Calculated properties

r2SCAN+rVV10 run on a free-standing (100) film of 6 cation layers cut from polar orthorhombic (Pca21) Hf0.5Zr0.5O2, polar axis c, Hf and Zr in alternate planes, with 1 × (3 O replaced by 2 N) on each face per 26 Å² cell (remark: not checked against measurements; the bare film is only metastable) finished: ΔE_rxn for the bare film reacting with NH3 to release H2O, per 3 O exchanged for 2 N (negative = exothermic) = 5.454 eV, ionisation potential shift relative to the clean slab (measured from the bulk valence band maximum, averaged over the two faces) = 0.22 eV